Calculated properties

When CdMg₂Te₃ (Cc, No. 9) is calculated with r²SCAN+rVV10, the highest phonon frequency is 281 cm-1, the highest longitudinal phonon frequency at gamma is 281 cm-1, the mean phonon frequency is 141 cm-1, the Debye temperature of the mean phonon frequency is 270 K, the widest phonon gap is 85 cm-1 and the zero point energy is 26.2 meV/atom. When ordered BaSe₀.₈S₀.₂ (Immm, No. 71) is calculated with r²SCAN+rVV10, the highest phonon frequency is 218 cm-1, the highest longitudinal phonon frequency at gamma is 218 cm-1, the mean phonon frequency is 105 cm-1, the Debye temperature of the mean phonon frequency is 201 K, the widest phonon gap is 0 cm-1 and the zero point energy is 19.5 meV/atom. We ran r2SCAN on ZnLi₂GeO₄ (Pmn2₁, No. 31) and found that its highest phonon frequency is 803 cm-1, its highest longitudinal phonon frequency at gamma is 803 cm-1, its mean phonon frequency is 405 cm-1, its Debye temperature of the mean phonon frequency is 776 K, its widest phonon gap is 70 cm-1 and its zero point energy is 75.3 meV/atom. We ran r2SCAN on SnCa₅S₆ (C2/m, No. 12) and found that its highest phonon frequency is 333 cm-1, its highest longitudinal phonon frequency at gamma is 333 cm-1, its mean phonon frequency is 184 cm-1, its Debye temperature of the mean phonon frequency is 352 K, its widest phonon gap is 0 cm-1 and its zero point energy is 34.2 meV/atom. We ran r²SCAN+rVV10 on InScSe₂ (R3̄m, No. 166) (remark: may be too low, without LO-TO splitting) and found that its highest phonon frequency is 295 cm-1. When V4SiSe8 (F-43m) is calculated with r2SCAN (remark: may be too low, without LO-TO splitting), the highest phonon frequency is 374 cm-1. When CrTmTeO₆ (P3̄1c, No. 163) is calculated with r²SCAN+U, the highest phonon frequency is 750 cm-1, the mean phonon frequency is 398 cm-1, the Debye temperature of the mean phonon frequency is 764 K, the widest phonon gap is 64 cm-1, the zero point energy is 74.1 meV/atom and the isochoric specific heat at 298 K is 0.365 J/(g K). We ran r2SCAN on Ti₆Si₂B (P6̄2m, No. 189) and found that its highest phonon frequency is 639 cm-1, its mean phonon frequency is 287 cm-1, its Debye temperature of the mean phonon frequency is 551 K, its widest phonon gap is 134 cm-1, its zero point energy is 53.4 meV/atom and its isochoric specific heat at 298 K is 0.535 J/(g K). We ran r²SCAN+U on WZrCa₂O₆ (P2₁/c, No. 14) and found that its highest phonon frequency is 778 cm-1, its mean phonon frequency is 327 cm-1, its Debye temperature of the mean phonon frequency is 627 K, its widest phonon gap is 75 cm-1, its zero point energy is 60.7 meV/atom and its isochoric specific heat at 298 K is 0.441 J/(g K). We ran r2SCAN on Nb₁₆Ba₃O₂₃ (Cmmm, No. 65) (remark: may be too low, without LO-TO splitting) and found that its highest phonon frequency is 645 cm-1. When Y2SiO4S (Pbcm) is calculated with r2SCAN, the highest phonon frequency is 1024 cm-1, the highest longitudinal phonon frequency at gamma is 1017 cm-1, the mean phonon frequency is 389 cm-1, the Debye temperature of the mean phonon frequency is 746 K, the widest phonon gap is 256 cm-1 and the zero point energy is 72.3 meV/atom. We ran r²SCAN+U on VMnLa₂O₆ (P2₁/c, No. 14) and found that its highest phonon frequency is 633 cm-1, its highest longitudinal phonon frequency at gamma is 620 cm-1, its mean phonon frequency is 296 cm-1, its Debye temperature of the mean phonon frequency is 567 K, its widest phonon gap is 0 cm-1 and its zero point energy is 55.0 meV/atom. When InSb₂Se (C2/m, No. 12) is calculated with r²SCAN+rVV10 (remark: has imaginary modes; may be too low, without LO-TO splitting), the highest phonon frequency is 202 cm-1. When AlNa₃As₂ (Ibam, No. 72) is calculated with r2SCAN, the highest phonon frequency is 367 cm-1, the mean phonon frequency is 163 cm-1, the Debye temperature of the mean phonon frequency is 313 K, the widest phonon gap is 11 cm-1, the zero point energy is 30.3 meV/atom and the isochoric specific heat at 298 K is 0.572 J/(g K). When PtMgSr₂O₆ (R3̄, No. 148) is calculated with r2SCAN (remark: may be too low, without LO-TO splitting), the highest phonon frequency is 740 cm-1. We ran r2SCAN on Cu₂Sc (I4/mmm, No. 139) and found that its highest phonon frequency is 291 cm-1, its mean phonon frequency is 163 cm-1, its Debye temperature of the mean phonon frequency is 312 K, its widest phonon gap is 16 cm-1, its zero point energy is 30.2 meV/atom and its isochoric specific heat at 298 K is 0.410 J/(g K).